Crystal	Space group	Case	Functional	Remark	Isotropic ⁹¹Zr hyperfine coupling a [MHz]
monoclinic ZrO2	P21/c, No. 14	tellurium at the oxygen position (Te_O), charge -1, spin 1/2, on the O site with 3 Zr at a mean 2.09 Å, about C1 symmetry, nucleus: Zr with 7 O at 2.04 to 2.39 Å and 1 Te at 3.41 Å, 4.12 Å from the atom with the most spin	DD-PBE0 on HSE06 geometries	hardly checked against measurements for such a metal; much of the isotropic part may be the PAW potential's error; the isotropic part is numerically unsure by about 3 MHz; the orbital term is left out, and may be large; the isotropic part lacks core polarization	3.49
ordered Hf0.5Zr0.5O2	Pc, No. 7	pair made of fluorine at the oxygen position and lanthanum at the hafnium position (F_O–La_Hf), polar orthorhombic phase, Hf and Zr in alternate (001) planes, charge -1, spin 1/2, on the O site with 1 Hf and 2 Zr at a mean 2.11 Å, about C1 symmetry, nucleus: Zr with 6 O at 2.10 to 2.40 Å and 1 F at 2.16 Å, with the most spin	HSE06 hybrid DFT	hardly checked against measurements for such a metal; much of the isotropic part may be the PAW potential's error; the isotropic part is numerically unsure by about 3 MHz; the orbital term is left out, and may be large; the isotropic part lacks core polarization	70.1